Compound & Symmetry & Case & Functional & Remark & Result \\
\hline
amorphous Ga-Zn oxide (Ga:Zn = 1:2) & - & O atom (of a hydroxyl; neighbours Ga at 2.04 Å (which has 5 O), Zn at 2.08 Å (4 O); H at 0.979 Å; 0.98 Å from the defect) at interstitial H (charge +1; as a hydroxyl; nearest metals Ga at 2.4 Å, Zn at 2.5 Å, Zn at 2.6 Å, Zn at 2.8 Å and Ga at 2.9 Å) & HSE06 on r2SCAN geometries & such values missed their lab check; a learned potential made the glass; includes a lasting rearrangement of the glass & C_Q (e²qQ/h) of ¹⁷O -6.12 MHz; η (EFG) 0.82 \\
decomposition of HCOOH* to HCOO* + H* over Ru(0001) in the presence of coadsorbed cyclopentadienyl (Cp) at 1.3 nm⁻² & - & in-plane cell area 1.59 nm² & optB88-vdW//rev-vdW-DF2 & the same calculation in rev-vdW-DF2 missed its lab check on clean surfaces' barriers & E$_a$ from the adsorbed reactant 0.19 eV; transition-state energy relative to the separately adsorbed products 1.42 eV \\
α-Al$_2$O$_3$ & - & O self-interstitial complexed with Cl substituting for O, charge 0, spin 1/2, about C1 symmetry, nucleus: O with 4 Al at 1.78 to 2.03 Å, 2.2 Å from the atom with the most spin & DD-PBE0 on HSE06 geometries & this charge is never the stable one & isotropic part of the ¹⁷O hyperfine tensor -23.6 MHz; axial component of the ¹⁷O hyperfine tensor, (A∥ − A$_{iso}$)/2 -5.77 MHz; eQV_zz/h at the ¹⁷O nucleus 1.99 MHz; Voronoi atomic spin population ρ 0.031 electrons \\
free-standing (112) slab of tetragonal (P42/nmc) ZrO$_2$ with 8 cation layers & - & orientation given for a 3.6 × 3.6 × 5.2 Å bulk cell, each surface with 1 NH in place of 1 O per 37 Å² & one-shot HSE06 on r2SCAN+rVV10 orbitals and geometries & not checked against measurements; sensitive to the arrangement of H; the k-mesh can miss a band edge & χ (bulk CBM, two-surface average) 1.46 eV \\
β-Si3N4 & P63/m & Ge on Si's site next to Si on N's site, charge +2, spin 1/2, on the N site with 3 Si at a mean 1.74 Å, about Cs symmetry, nucleus: Si with 4 N at 1.73 to 1.74 Å, 4.81 Å from the atom with the most spin, mean of 2 alike & DD-PBE0 on HSE06 geometries & the isotropic part lacks core polarization & ²⁹Si Fermi contact term -15.1 MHz; anisotropic part b of the silicon-29 hyperfine interaction (where A∥ = a + 2b) -1.35 MHz \\
MgO & Fm-3m & Co substituting for Mg, charge +2, spin 1/2, about D3d symmetry, nucleus: Mg with 6 O at 2.07 to 2.13 Å, 2.99 Å from the atom with the most spin, mean of 12 alike & HSE & the isotropic part lacks core polarization & ²⁵Mg principal hyperfine coupling constant of smallest magnitude -0.36 MHz; intermediate-magnitude principal value of the ²⁵Mg hyperfine tensor -0.40 MHz; magnesium-25 hyperfine interaction along the principal axis of strongest coupling -1.10 MHz \\
a-InGaZnO (In:Ga:Zn = 10:1:1) & - & Ga atom (bonded to 4 O; 3.18 Å from the defect) at interstitial H (charge -1; as H on metal; nearest metals In at 1.8 Å, In at 2.8 Å, Zn at 2.9 Å, Ga at 3.2 Å and In at 3.2 Å) & r²SCAN & such values missed their lab check; a learned potential made the glass; usually not the lowest form at this charge; includes a lasting rearrangement of the glass & ⁷¹Ga quadrupole coupling C_Q (eQV_zz/h) -10.3 MHz; η (EFG) 0.80 \\
wurtzite GaN & P63mc & O on N's site next to Sn on Ga's site, charge 0, Cs symmetry & RPBE at r2SCAN's lattice & - & average distance between the defect O atom and 3 neighboring Ga atoms 1.914 Å \\
W(NtBu)2(NMe2)2 adsorbed on hydroxylated rutile SnO2(110), with 4.7 terminal OH and 4.7 bridging OH per nm² & - & coverage 0.58 per nm², intact & r2SCAN+rVV10 & the gap nearly closes, so it's sensitive to the cell and method; at best metastable, as a reacted form is lower in r2SCAN+rVV10 & shortest nonbonded H···H distance between adsorbate and surface 2.05 Å; largest W-N bond length change upon adsorption 0.012 Å \\
wurtzite AlN & - & Mg substituting for Al complexed with Li substituting for Al, charge state -1, S = 1, approximately Cs symmetry & PBEsol on HSE06 geometries & - & integrated spin density summed over all Al sites 0.04 electrons; integrated spin density summed over all Li sites 0.06 electrons; integrated spin density summed over all Mg sites 0.01 electrons; integrated spin density summed over all N sites 1.90 electrons \\
InAl3As4 & P-43m & H on As's site, an ordered alloy & r²SCAN & - & Q$_{Bader}$(H), q = +2 -0.70 e; Q$_{Bader}$(H), q = 0 -0.83 e; Q$_{Bader}$(H), q = -1 -0.77 e; Q$_{Bader}$(H), q = -2 -0.76 e \\
L10 TiAl(101) / 7 atomic planes of N-terminated rock-salt TiN(111) / L10 TiAl(101) junction & - & stack order bottom-up, domain matching of 2:4:2 surface cells, strains within 4%, close-packed directions coincident, electrodes aligned & r²SCAN & this method missed its lab check; an idealized interface & W$_{ad}$ between TiN and the overlying TiAl 5.80 J m⁻² \\
F interstitial in an Ru(0001)-electroded amorphous Al$_2$O$_3$ stack & - & N = 10.5×10¹³ cm⁻², inside the electrode at 3.5 Å from interface 2 & GGA-PBEsol & one site in one model; not checked against measurements & formation energy at the Fermi energy of the electrode, using the F$_2$ molecule as the chemical potential reference 2.96 eV \\
the reaction SiH3SiHSiH3* → SiH3SiH* + SiH3* on Sc/Si-terminated ScSi(010) (axes c < a < b) & - & - & optB88-vdW//rev-vdW-DF2 & not checked against measurements & reaction energy for separately adsorbed reactants and products -0.54 eV \\
a-InGaZnO (In:Ga:Zn = 3:1:1) & - & O atom (bonded to 2 In and 2 Zn; 2.22 Å from the defect) at interstitial H (charge -1; as H on metal; nearest metals Zn at 1.7 Å, In at 1.8 Å, Zn at 2.8 Å, Ga at 3.1 Å and In at 3.2 Å) & r²SCAN & not checked against measurements; a learned potential made the glass; usually not the lowest form at this charge; without the cell's charged background, about 0.2 eV higher per unit of positive charge; with the core hole its sign may differ & O 1s BE shift (initial state only) vs. mean O BE of the defect-free film -0.29 eV; O 1s binding energy shift without final-state effects, relative to the same atom in the absence of the defect -0.02 eV \\
the aqueous cleavage of the B-O bond of BF2-OSi(OH)3 (a cluster model of borosilicate glass) by F⁻ with NH4⁺ & - & 3 further explicit waters, etchant at 1 mol/L, its parts already together, associative path & r2SCAN-D4/SMD//B3LYP-D4 & this method missed its lab check & effective activation Gibbs energy at 25 °C (maximum rise above the lowest preceding minimum, reactants and off-path minima included) 99.1 kJ mol⁻¹; base-10 logarithm of the per-bond Eyring rate in s⁻¹ at 25 °C and a pre-associated etchant concentration of 1 mol L⁻¹ -4.6 \\
Si$_2$H$_6$* → SiH$_3$SiH$_2$* + H* on Br-precovered, Si-terminated Mo$_3$Si(110) (7.4 Br/nm²) & - & in-plane cell area 1.35 nm² & RPBE//rev-vdW-DF2 & the layer rearranges into a higher form than its reference, and a lower one may exist; the reactant is unbound in this method, so this means little & E$_a$ from the adsorbed reactant 1.73 eV \\
CoSi & P213 & B20 structure, in tension along [110], other stresses relaxed & RPBE & the same calculation in r2SCAN missed its lab check & ideal tensile strength (first maximum of the true stress) 22.8 GPa \\
Si nitride Si-N bond cleavage by HF$_2$⁻ (Si(NH$_2$)$_2$(OH)-NHSiH$_3$ cluster, aqueous phase) & - & 1 additional explicit water molecule(s), etchant 1 mol/L, associative pathway & DLPNO-CCSD(T)/CBS//B3LYP-D4 plus ωB97M-V/SMD solvation & this method missed its lab check; with so few waters the separated reactants lie too high, so the etchant seems too reactive & relative Gibbs energy of intermediate 3 (adduct, 25 °C, separated reactants = 0) 44.6 kJ mol⁻¹; ΔG(TS4) vs. separated reactants (Si–N cleavage, 25 °C) 48.6 kJ mol⁻¹; product-complex free energy at 25 °C, referenced to the free reactants -30.1 kJ mol⁻¹ \\
amorphous Ga-Zn oxide (Ga:Zn = 2:1) & - & O atom (neighbours Ga at 1.83 Å (which has 4 O), Ga at 1.88 Å (5 O), Ga at 1.91 Å (4 O); 3.2 Å from the defect) at an O vacancy (charge 0; the missing O was bonded to 2 Ga and 1 Zn; nearest metals Ga at 1.5 Å, Ga at 1.6 Å, Zn at 3.3 Å, Ga at 3.3 Å and Ga at 3.5 Å) & LAK with a full core hole on r2SCAN geometries & such values missed their lab check; a learned potential made the glass & O K-edge onset energy relative to that of the same atom in the defect-free cell -0.03 eV; ΔE$_{centroid}$ (O K-edge XAS, relative to the same atom without the defect) 0.24 eV \\
splitting of surface-bound Ta(CH$_3$)(NH)Cl into surface-bound Ta(NH)Cl and CH$_3$ on the nitrogen-terminated (10-11) face of the epsilon phase of TaN & - & - & harmonic transition-state theory on rev-vdW-DF2 & this method missed its lab check on barriers & 200 °C forward rate constant, log10(k/s⁻¹) 3.8; 300 °C forward rate constant, log10(k/s⁻¹) 5.5; 400 °C forward rate constant, log10(k/s⁻¹) 6.7; log10 of the reverse rate constant in s⁻¹ at 300 °C, per site at unit coverages 7.1 \\
a-HfO$_2$ terminated by OH at an areal density of 6.7 nm⁻² & - & band of the antisymmetric Hf-O stretch of O bonded to two Hf (one mode per cell) at the reacting site after the step O-HfCl3* + H2O → O-HfCl2(OH)* + HCl (earlier: HfCl4 binds at O-H and loses Cl as HCl), in-plane cell area of 1.2 nm² & rev-vdW-DF2 & not checked against measurements; one small patch, and a learned potential made the glass; the product may have lower forms & out-of-plane IR intensity per cell 120 km/mol \\
single Al adatom on 1.5% biaxially tensile-strained Ir(111) & - & - & RPBE & the same calculation in r2SCAN+rVV10 missed its lab check on metal adatoms & energy change on adsorbing an isolated atom on the surface (negative if bound) -4.090 eV \\
single Hf adatom at an A step (with a square microfacet) of Co(0001) & - & - & transition-state theory on RPBE & the same calculation in r2SCAN+rVV10 missed its lab check on barriers & Γ$_{edge}$ per path for hops along the step foot at 25 °C 2.9e+08 s⁻¹; Γ$_{edge}$ per path for hops along the step foot at 100 °C 1.6e+09 s⁻¹; Γ$_{edge}$ per path for hops along the step foot at 250 °C 1.1e+10 s⁻¹; Γ$_{edge}$ per path for hops along the step foot at 400 °C 3.2e+10 s⁻¹ \\
O vacancy near the interface of HfO$_2$/SiO$_2$ on Si(001) & - & 0.8 Å into amorphous SiO$_2$ from interface 3 (second SiO$_2$/HfO$_2$ interface), site bonded to 2 Hf and 1 Si & TASK & one site in one model; a metastable level in HSE06; not converged with the cell's size; the same calculation in HSE06 missed its lab check & ε(+2/+1) − E$_{VBM}$, Si 0.30 eV \\
MoOCl4 adsorbed on Si-terminated tetragonal MoSi2(112) precovered with 6.5 Cl per nm² & - & 1.24 nm² cell & rev-vdW-DF2 & this method missed its lab check on clean surfaces; the surface itself rearranges; the layer rearranges into a higher form than its reference, and a lower one may exist; an adsorbed state may be short-lived; may include a further rebuilding of the surface & adsorption energy, with more negative values meaning stronger binding -1.13 eV \\
the reaction SiH2Cl2* → SiH2Cl* + Cl* on Ru/Si-terminated CsCl-type RuSi(110) precovered with 2.1 tmm per nm² & - & 0.97 nm² cell, tmm: trimethylenemethane & harmonic transition-state theory on optB88-vdW//rev-vdW-DF2 & the same calculation in rev-vdW-DF2 missed its lab check on clean surfaces' barriers; the barrier may be far too high, as the path may not begin at the reactant's lowest pose & log10 of the reverse rate constant in s⁻¹ at 300 °C, per site at unit coverages 2.9; log10 γ (reaction probability per gas-phase collision with the surface, no blocking by the layer, 300 °C) 0.0 \\
4H-SiC & - & O substituting for C complexed with Mg substituting for Si, 4H polytype, charge +1, spin 1/2, on the hexagonal site of C and the quasi-cubic site of Si, about C1 symmetry, nucleus: Mg with 3 C at 2.05 to 2.16 Å and 1 O at 2.09 Å, part of the defect, 2.16 Å from the atom with the most spin & r2SCAN on HSE06 geometries & the isotropic part lacks core polarization & A$_{iso}$(²⁵Mg) 5.33 MHz; ²⁵Mg axial hyperfine parameter b (A∥ = a + 2b) -3.26 MHz \\
N/1T-HfS$_2$ monolayer (single adatom) & - & - & r2SCAN+rVV10 & the adatom is metastable, as it's lower once it enters or rearranges the surface & nearest-neighbor S distance at the lowest-energy site 1.65 Å; vertical distance above the outermost atom of the clean surface, at the minimum-energy site 0.83 Å; Bader charge q in the most favorable site -0.99 e; abs(μ$_{spin}$) on the adatom (Hirshfeld, lowest site) 0.57 μ_B \\
bare Ta(110) surface & - & reaction W(CO)5* → W(CO)4* + CO* (further dissociation; following W(CO)6 → W(CO)5* + CO*; the grafted W is bonded to four Ta of the surface), A = 1.23 nm² per surface cell & r2SCAN+rVV10 & the starting surface has a lower form & TS bond length of the W–C bond that is cleaved 2.92 Å; lower bound on the magnitude of the imaginary frequency at the transition state 111 cm-1 \\
gaseous WHCl4 & - & name: tetrachlorohydridotungsten & G0W0@ωB97X-D3(BJ)//ωB97X-D3(BJ) & not checked against measurements & BE of occupied level 1 (levels counted from the highest, degeneracies grouped) 8.4 eV; BE of occupied level 2 (levels counted from the highest, degeneracies grouped) 11.0 eV; BE of occupied level 3 (levels counted from the highest, degeneracies grouped) 11.3 eV; BE of occupied level 4 (levels counted from the highest, degeneracies grouped) 11.7 eV; BE of occupied level 5 (levels counted from the highest, degeneracies grouped) 12.0 eV; BE of occupied level 6 (levels counted from the highest, degeneracies grouped) 12.8 eV \\
fluorinated anatase TiO$_2$(101) carrying 5.2 on-top (terminal) and 5.2 bridging F per square nanometre & - & etch step *TiF + *O + HF(g) + HF(g) → *TiF-F + *O-H + HF(g), where F is shared with Ti (HF splitting its H-F bond over TiF and O, with a second HF as the proton's relay), at a site with one Ti that starts bonded to O at 1.86, O at 1.93, O at 1.93, O at 1.96, O at 2.00 and F at 1.98 Å, 1.16 nm² cell & transition-state theory on HSE06-D3(BJ)//r2SCAN+rVV10 & not checked against measurements; the products lie above the transition state & log10 of the elementary-step rate constant in s⁻¹ from the adsorbed state at T = 25 °C -8.1; log10 of the elementary-step rate constant in s⁻¹ from the adsorbed state at T = 250 °C -0.3; log10 of the elementary-step rate constant in s⁻¹ from the adsorbed state at T = 600 °C 3.7 \\